First-principles data

When WTiGe2 in P-6m2 is calculated with HSE06 (remark: doubtful: it includes the strain energy of another functional's geometry), the heat of formation is -0.1 eV/atom.